1. monoclinic ZrO2, interstitial hydrogen atom neighboring calcium incorporated on the zirconium sublattice, charge -1, C1 symmetry, local vibrational mode: the highest of 2, mainly a stretch of O-H: DFT-r2SCAN fractional contribution of the defect's hydrogen atom to the kinetic energy of the mode 0.94, mode kinetic energy fraction on O at 0.99 Å from the defect's H 0.06
2. anatase polymorph of TiO2 doped substitutionally with 1 Ga (for Ti) and interstitially with 1 Li per 8 formula units, stress-free P222 cell, most stable atomic arrangement found, axes from the ideal anatase lattice (a ≤ b), evaluated for a single domain at 0 K with strain clamped: DFT (LDA) (remark: the same calculation in r2SCAN+rVV10 missed its lab check) secant permittivity along b between ±1 MV/cm 58.6, change in polarization along b on applying 1 MV/cm 5.10 μC/cm2, stored energy density U under an electric field of 1 MV/cm along b 2.51 J/cm³
3. Hf(C2H5)F3···Al(C2H5)2F product complex formed by gas-phase ligand exchange between HfF4 and Al(C2H5)3, singlet state: PBE0-D3(BJ)//ωB97X-D3(BJ) (remark: not checked against measurements) 298 K enthalpy referenced to the isolated reactants -132.7 kJ/mol
4. TiN(111), with a full layer of O in the places of the next N, and H on one O in three, reaction O-H* + Ru(chd)(CO)3 → O-Ru(CO)3(chd·H)* (Ru(chd)(CO)3 = tricarbonyl(1,3-cyclohexadiene)ruthenium), 0.93 nm² cell: optB88-vdW//r²SCAN+rVV10 (remark: r2SCAN+rVV10 missed its lab check on barriers) energy barrier with respect to the adsorbed state 2.12 eV, saddle-point energy relative to the isolated reactants 1.16 eV
5. the gas-phase reaction LaCp2(OtBu) → LaCp2 + OtBu: CCSD(T)//PBE0-D3(BJ) (remark: not checked against measurements; a large T1 diagnostic) ΔH_diss(298 K) of the bond 489.5 kJ/mol
6. amorphous SiO2 surface with an OH density of 4.1 nm⁻², reaction O-H* + MoO2Cl2 → O-MoO2Cl* + HCl at a full inhibitor layer of (diethylamino)trimethylsilane (bound by SiMe3(NEt2) + H* → SiC3H9* + C4H11N; 2.8 per nm²), less one molecule per cell,, at a gas pressure of 10 Pa, in a 1.45 nm² simulation cell: transition-state theory on r²SCAN+rVV10 (remark: not checked against measurements; one patch of a glass that a learned potential made; the slab has a lower form; with estimated vibrations) log10(k_des/s⁻¹) of the gaseous product at 400 °C 12.0, log10 of the reaction probability per surface collision at 400 °C -5.9
7. β-Si3N4(0001) with 6.0 NH2 and 6.0 NH per nm², reaction N-SiH3* + NH3 + NH3 → N-SiH2(NH2)* + H2 + NH3 (co-reactant's ligand exchange; following N-H* + SiH3(NiPr2) → N-SiH3* + HNiPr2; the grafted Si is bonded to one NH of the surface), 1.50 nm² cell: transition-state theory on ωB97M-V//r²SCAN+rVV10 with a CCSD(T) cluster correction (remark: r2SCAN+rVV10 missed its lab check on barriers) log10 of the rate coefficient in s⁻¹ for crossing the barrier out of the adsorbed state at 100 °C -8.8, log10 of the rate coefficient in s⁻¹ for crossing the barrier out of the adsorbed state at 200 °C -5.1, log10 of the rate coefficient in s⁻¹ for crossing the barrier out of the adsorbed state at 300 °C -2.7, log10 of the rate coefficient in s⁻¹ for crossing the barrier out of the adsorbed state at 400 °C -1.0
8. Ge–H bond scission on electron attachment to gas-phase GeH giving Ge⁻ and neutral H: CCSD(T)//ωB97X-D3(BJ) (remark: not checked against measurements) minimum energy thermochemically required for the reaction at 0 K 1.52 eV
9. clean (111) facet of Cu, (dimethylamino)dimethyl(3,3,3-trifluoropropyl)silane adsorbed, supercell area of 0.88 nm²: RPBE//r²SCAN+rVV10 (remark: not checked against measurements; crowded by its periodic images) adsorption energy of the intact molecule, negative when bound 1.01 eV
10. H3PO4-assisted hydrolysis of the Si–N bond in the silicon nitride cluster model Si(NH2)2(OH)-NHSiH3 in aqueous solution, 3 additional explicit water molecules, 1 M etchant, associative mechanism: r²SCAN-D4/SMD//B3LYP-D4 (remark: this method missed its lab check; in ωB97M-V/SMD it lies below a neighboring minimum, so is no barrier from that side) Gibbs energy of the sixth transition state relative to the separated reactants (H transfer, 25 °C) -33.8 kJ/mol, Gibbs energy of the seventh transition state relative to the separated reactants (H transfer, 25 °C) -37.5 kJ/mol
11. low-density amorphous structure of InGaZnO4 at 5.24 grams per cubic centimetre, O atom (neighbours Ga at 1.84 Å (which has 4 O), Ga at 1.89 Å (4 O), Zn at 2.01 Å (5 O); 2.53 Å from the defect) at an O vacancy holding one H (charge -1; as H on metal; the missing O was bonded to 2 In and 1 Ga; nearest metals In at 1.6 Å, In at 2.0 Å, In at 2.9 Å, In at 3.5 Å and Ga at 3.5 Å): HSE06 ΔSCF on r²SCAN geometries (remark: not checked against measurements; a learned potential made the glass; metals trap two of the electrons, and in HSE06 such forms are almost never as stable as charge +1; without the cell's charged background, about 0.2 eV higher per unit of positive charge) core-electron binding energy shift ΔCEBE of O 1s from the O mean in the defect-free film 0.18 eV
12. O-substituted TaSi2(10-12) (Si-terminated, one Si → O, site depth 0.4 Å), O moves off-site on relaxation: rev-vdW-DF2 z(O) − z(top atoms of clean surface) -0.15 Å, O offset from the lattice site 1.58 Å, O–Ta NN distance 1.94 Å, q_Bader(O) -1.06 e, largest atomic displacement in the host lattice 0.16 Å
13. gaseous SeF6, name: selenium hexafluoride: ωB97X-D3(BJ) zero-point vibrational energy (ZPVE) 0.482 eV, lowest vibrational frequency in the harmonic approximation 264 1/cm, max. harmonic vib. freq. 797 1/cm
14. surface-bound CH3CH2CH3 on (210)-oriented TiSi (silicon termination, axial lengths b < c < a): r²SCAN+rVV10//rev-vdW-DF2 (remark: the same calculation in rev-vdW-DF2 missed its lab check) adsorbate binding energy (negative = attractive) -0.47 eV, formation energy w.r.t. CH4(g) + H2(g) 1.04 eV
15. non-crystalline In-Ga oxide of metal composition In:Ga = 3:1, In atom (bonded to 6 O at 2.12 to 2.28 Å), pristine, quenched model 3: DFT-r2SCAN (remark: such values missed their lab check, which had only other elements; a learned potential made the glass) ¹¹⁵In C_Q 221 MHz, quadrupole asymmetry parameter η 0.72
16. gas-phase reaction ZnH(SH) → ZnH + SH: a collision-limit estimate on ωB97M(2)//PBE0-D3(BJ) (remark: not checked against measurements) upper bound on log10(k∞/s⁻¹) at 200 °C -23.4, upper bound on log10(k∞/s⁻¹) at 300 °C -16.5, upper bound on log10(k∞/s⁻¹) at 400 °C -11.6